Computed values

| compound | case | method | result |
|---|---|---|---|
| diamond (C) | substitutional chlorine, charge +2, spin 1/2, about C3v symmetry, nucleus: C with 4 C at 1.51 to 1.55 Å, 4.29 Å from the atom with the most spin, mean of 3 alike | hybrid DFT (HSE06) | carbon-13 contact hyperfine coupling 8.00 MHz; anisotropic ¹³C HFC A_aniso (A∥ = A_iso + 2A_aniso) 0.48 MHz; spin density integrated over the atom's Voronoi cell 0.006 electrons; s-projected spin magnetization within the atom's PAW sphere 0.001 electrons |
| 4H-CSi | nickel dopant on a silicon site, 4H polytype, charge -1, spin 3/2, on the hexagonal site of Si, about C3v symmetry, nucleus: C with 3 Si at 1.84 to 1.85 Å and 1 Ni at 1.99 Å, 1.99 Å from the atom with the most spin | PBEsol on HSE06 geometries | carbon-13 contact hyperfine coupling 14.6 MHz; anisotropic ¹³C HFC A_aniso (A∥ = A_iso + 2A_aniso) 5.59 MHz; spin density integrated over the atom's Voronoi cell 0.215 electrons |